DFT results

reaction Ir(MeCp)(cod)* + O* → Ir(MeCp)* + cyclo[CH(O)CH2CH2CHCHCH2CH2CH]* on Ir(100), cod: 1,5-cyclooctadiene by rev-vdW-DF2 (remark: this method missed its lab check; the path may rise further; only an estimate, as no saddle converged; further bonds break past the saddle) => activation barrier from the separately adsorbed reactants 2.34 eV
cyclo[CCH(O)CH$_2$CH$_2$CCHCH$_2$CH$_2$](ads) + O(ads) → cyclo[CCH(O)CH$_2$CH$_2$CCHCHCH$_2$](ads) + OH(ads) on Rh(100) by optB88-vdW//rev-vdW-DF2 (remark: the same calculation in rev-vdW-DF2 missed its lab check; a lower path, on which other bonds change too, may exist) => activation barrier from the separately adsorbed reactants 1.40 eV